At the r²SCAN level, PbVO4 in I41/amd (remark: doubtful: it includes the strain energy of another functional's geometry) shows a ΔH_f of -1.9 eV per atom. At the HSE06@PBE level, Al3In2P3Sb2 in Cm shows a computed energy gap of 1.6 eV. At the rev-vdW-DF2 level, a free-standing 2D crystal of Zr2TaNbS4Se4 (+1.5% equibiaxial in-plane strain) (remark: doubtful) shows a work function of 5.5 eV. According to revPBE, Sr2CaTi2O7 in I4mm (+1.5% biaxial strain in the (100) plane) has a computed energy gap of 1.8 eV.